Calculated properties

We ran optPBE-vdW on the (100) tetragonal K2LaReN4 surface (space group I-4) (15.2 Å thick layer) and found that its CBM depth below vacuum is 2.3 eV.
When the (010) surface of Sr2ZnGeN (space group P21/m) (3.8 Å film) is calculated with r2SCAN+D3(BJ)-ATM, the CBM depth below vacuum is 1.7 eV.
When the (010) monoclinic Cs2Zn2STe2 surface (space group C2/m) (11.0 Å thick layer) is calculated with PBEsol, the CBM depth below vacuum is 2.5 eV.
When the (100) monoclinic CaTi2WO8 surface (space group C2/m) (3.5 Å thick layer) is calculated with PBEsol, the CBM depth below vacuum is 4.7 eV.
We ran HSE06 on the (010) monoclinic GaAlSSe2 surface (space group Cc) (23.0 Å thick layer) and found that its CBM depth below vacuum is 3.5 eV.
We ran r2SCAN on the (10-10) surface of Cs5CuAs2 (space group R-3m) (5.3 Å film) and found that its CBM depth below vacuum is 1.4 eV.
We ran HSE06 on the (101) tetragonal GdNbO4 surface (14.2 Å thick layer) and found that its CBM depth below vacuum is 1.2 eV.
When a 2D sheet of monoclinic BiSb3S2Te4 (space group Pm) (2 ML) is calculated with HSEsol (remark: doubtful), the CBM depth below vacuum is 4.3 eV.
When the (100) surface of FrK2NbO4 (space group I-42m) (16.2 Å film) is calculated with HISS, the CBM depth below vacuum is 1.9 eV.
We ran PBEsol+D3 on a sheet of AuGaTe2 (space group Ibam) (1 layer) and found that its CBM depth below vacuum is 3.9 eV.
We ran HISS on the (11-20) trigonal Y3ScC2Se2 surface (space group P3m1) (5.5 Å thick layer) and found that its CBM depth below vacuum is 2.9 eV.
We ran LDA on a sheet of GeI2 (space group R-3m) (1 layer) and found that its CBM depth below vacuum is 4.0 eV.
We ran PBEsol on the (010) orthorhombic ordered Ga0.4Al0.6As0.8Sb0.2 surface (space group Imm2) (8.2 Å thick layer) and found that its CBM depth below vacuum is 4.2 eV.
When the (110) surface of InGeI3 (space group Cmcm) (16.5 Å film) is calculated with LDA (remark: doubtful: the cells may differ in a second way, such as a distortion that only some of them made, so their differences needn't come from the stated change), the CBM depth below vacuum is 4.1 eV.
We ran rev-vdW-DF2 on a 2D sheet of H4NBr phase III (1 monolayer) and found that its CBM depth below vacuum is 2.7 eV.
When the (110) chalcopyrite CuGaTe2 surface (space group I-42d) (6.4 Å thick layer) is calculated with PBEsol, the CBM depth below vacuum is 4.7 eV.
When the (010) surface of NaBi2NbO6 (space group P21/c) (12.1 Å film) is calculated with HSE06, the CBM depth below vacuum is 2.5 eV.
We ran r2SCAN+SOC on the (001) orthorhombic IrPTe surface (space group Pbca) (12.2 Å thick layer) and found that its CBM depth below vacuum is 4.3 eV.
We ran mBEEF on the (11-20) trigonal CaTlSbCl6 surface (space group P312) (10.5 Å thick layer) and found that its CBM depth below vacuum is 3.8 eV.
We ran r2SCAN on the (100) tetragonal ordered In0.4Ga0.2Al0.4Sb surface (space group I-4m2) (6.7 Å thick layer) and found that its CBM depth below vacuum is 4.6 eV.
When the (010) rhombohedral ordered Cd0.8Hg0.2S0.6Se0.4 surface (space group R3m) (8.4 Å thick layer) is calculated with vdW-DF2, the CBM depth below vacuum is 4.5 eV.
When the (010) monoclinic ordered AlAs0.6Sb0.4 surface (space group Cm) (6.2 Å thick layer) is calculated with PBEsol+D3, the CBM depth below vacuum is 5.0 eV.
When the (101) surface of Ag2HgBr4 (space group I-42m) (10.7 Å film) is calculated with PBEsol, the CBM depth below vacuum is 4.9 eV.
We ran HSE06 on the (100) tetragonal Sr4Sb2O surface (space group I4mm) (9.9 Å thick layer) and found that its CBM depth below vacuum is 2.2 eV.
We ran HSE06 on a 2D sheet of tetragonal Cu2CrS4 (space group P-42m) (1 monolayer) (remark: doubtful: the run may have ended in a false, metastable or unconverged electronic or spin state) and found that its CBM depth below vacuum is 4.8 eV.
When the (100) orthorhombic ordered Ga0.2Al0.8P0.2As0.8 surface (space group Imm2) (8.0 Å thick layer) is calculated with AM05, the CBM depth below vacuum is 4.0 eV.
When the (11-20) rhombohedral ordered Cd0.8Zn0.2S0.2Te0.8 surface (space group R3m) (4.4 Å thick layer) is calculated with LDA, the CBM depth below vacuum is 3.4 eV.
We ran HSE06 on the (101) surface of Rb2PdI6 (space group I4/m) (6.3 Å film) and found that its CBM depth below vacuum is 4.9 eV.
We ran LDA+SOC on a 2D sheet of rhombohedral InAlSe3 (space group R3m) (1 monolayer) (remark: doubtful) and found that its CBM depth below vacuum is 5.6 eV.
When the (110) surface of Sb6S2Te7 (space group C2/m) (8.2 Å film) is calculated with HSE06, the CBM depth below vacuum is 4.3 eV.
We ran HSE06 on the (010) orthorhombic GdSeO3Cl surface (space group Pnma) (7.0 Å thick layer) and found that its CBM depth below vacuum is 2.3 eV.
We ran LDA on the (100) α-V2O5 surface (space group Pmmn) (7.1 Å thick layer) and found that its CBM depth below vacuum is 6.0 eV. In experiments on V2O5 (Pmmn), the electron affinity is 6.46 eV.